Simulation summary

formula; functional; remark; result
melt-quenched amorphous Ti-doped Al2O3 (5 cation % Ti); r2SCAN meta-GGA; a learned potential made the glass; static dielectric constant 9.35
melt-quenched amorphous gallium-tellurium-selenium (17 at.% Ga, 24 at.% Te and 59 at.% Se); r2SCAN meta-GGA; a learned potential made the glass; static dielectric constant 19.4
melt-quenched amorphous arsenic-sulfur (37 at.% As and 63 at.% S); r2SCAN+rVV10; a learned potential made the glass; "density 3.017 g/cm³; Young's modulus 13.5 GPa; mean coordination 2.37; mean bond length 2.270 Å; formation energy -0.0556 eV/atom"
melt-quenched amorphous Hf25.3Sc12.5O47.9N14.3; r2SCAN+rVV10; a learned potential made the glass; "density 7.983 g/cm³; Young's modulus 142 GPa; mean coordination of the cations 5.94; mean bond length 2.118 Å; formation energy -3.25 eV/atom"
melt-quenched amorphous Hf28.6Si7.4Al2.7O31.9N29.4; r2SCAN+rVV10; a learned potential made the glass; "density 8.361 g/cm³; Young's modulus 164 GPa; mean coordination of the cations 5.41; mean bond length 2.055 Å; formation energy -2.56 eV/atom"
melt-quenched amorphous Si-B-Al-O (cation ratio Si:B:Al = 51:36:13); r2SCAN with HSE06's shift; a learned potential made the glass; "calculated Tauc gap 7.72 eV; refractive index at 633 nm 1.484"
melt-quenched amorphous In-Sn-Zr-O (cation ratio In:Sn:Zr = 49:39:12); r2SCAN+rVV10; a learned potential made the glass; "density 6.604 g/cm³; Young's modulus 118 GPa; mean coordination of the cations 5.84; mean bond length 2.119 Å; formation energy -2.00 eV/atom"
melt-quenched amorphous germanium-arsenic-selenium (28 at.% Ge, 21 at.% As and 51 at.% Se); r2SCAN with HSE06's shift; "a learned potential made the glass; this method failed a lab check: Tauc gap, between like materials"; calculated Tauc gap 1.35 eV